Calculated properties

With r2SCAN meta-GGA, we obtain for Ba3VO6 (Cmc21) (remark: the magnetic order is undecided) a net spin moment of 0.10 μB per atom.
With r2SCAN+rVV10, we obtain for MgInPSe (R3m, rhombohedral) a net spin moment of 0.00 μB per atom.
With r2SCAN+rVV10, we obtain for CaPdF$_6$ (R$\bar{3}$, rhombohedral) a net spin moment of 0.00 μB per atom.
With r2SCAN meta-GGA, we obtain for LaIr$_4$In$_6$ (I$\bar{4}$2m, tetragonal) a net spin moment of 0.00 μB per atom.
Calculations on TiCd (P4/nmm, tetragonal) with r2SCAN meta-GGA yield a net spin moment of 0.00 μB per atom.
Calculations on Cu3Au-type ZrPt$_3$ with r2SCAN meta-GGA yield a net spin moment of 0.00 μB per atom.
Calculations on Sr$_2$MnAs$_2$ (Cmc2$_1$, orthorhombic) with r2SCAN+rVV10 yield a net spin moment of 0.00 μB per atom.
With r2SCAN+rVV10, we obtain for PbIn$_4$Te$_7$ (Pmn2$_1$, orthorhombic) a net spin moment of 0.00 μB per atom.